DFT results

Compound, Symmetry, System, Method, Result
Hf5GaSn3, P63/mcm, uniaxial [1-100] strain of -1.5%, DFT-r2SCAN, DOS within ~0.4 eV of EF 0.508 states/eV per atom
InGa2AlSe4, P3m1, -, PBE+D3(BJ), volume per atom 25.6 Å^3/atom
AlB2-type scandium diboride, -, -, DFT (LDA), DOS within ~0.2 eV of EF 0.320 states/eV per atom; average vF 5.896 10⁵ m/s
thallium hexachlorostannate, Fm-3m, -, optB88-vdW, conduction-band effective mass 0.43 m₀